Calculated properties

When tetragonal Al2MoPt3 (space group P4/mmm, #123) (using the MoRu3Al2 cell parameters) is calculated with HSE12s, the net magnetic moment μ is 0.18 μB/atom.
When hexagonal zirconium monoxide (space group P-62m, #189) is calculated with TM, the electronic DOS in a window of about ±0.2 eV centered on the Fermi energy is 0.033 states/eV per atom.
When monoclinic ordered VSeBr0.25Cl0.75 (space group Cm, #8) is calculated with rVV10, the average nearest-neighbor distance around Br (CN = 3) is 2.680 Å and the average nearest-neighbor distance around Cl (CN = 3) is 2.558 Å.
We ran DFT-PBEsol on orthorhombic scandium(III) selenide (space group Pnma, #62) and found that its mean atomic volume is 20.4 Å3/atom.